Computed values

Sr₂ScCuO₆ [Fm-3m] by PBEsol → ΔEf -2.17 eV atom⁻¹
Cr₂Mn₃Al [P4/mmm], (101) surface plane, 10.6 Å thick by PBEsol (remark: doubtful) → average nearest-neighbour interatomic distance 2.379 Å, slab thickness d between the centres of the outermost atoms 9.763 Å, minimum interatomic distance 2.311 Å
ordered ZrTe₀.₇₅Se₀.₂₅ [Pm] by PBEsol → mass per unit volume 7.529 g/cm3, average nearest-neighbour interatomic distance 2.806 Å, lattice parameter a 6.816 Å, b 3.679 Å, cell length c 7.272 Å, lattice angle β of the conventional cell 90.39 deg
FeSi2 [P4/mmm], (001) surface, 10.2 Å film by LDA → DOS within ~0.2 eV of EF 0.511 states/eV per atom
Y5Ge3 [P63/mcm], Pd substituting for Ge, 1 in 12 by r2SCAN → substitutional energy 1.15 eV
TiPdNiSn [F-43m], (110) surface plane, 11.0 Å thick by r2SCAN+rVV10 → DOS within ~0.2 eV of EF 0.836 states/eV per atom
Ca₈PN₄ [F-43m], carbon-for-nitrogen substitution (CN), x_C = 25% by HISS (remark: doubtful: the average over energy may be far from the value at the Fermi level itself, and can even change the other way) → DOS within ~0.4 eV of EF 0.371 states/eV per atom
KCo₂Se₂ [I4/mmm] by PBEsol → calculated energy gap 0.00 eV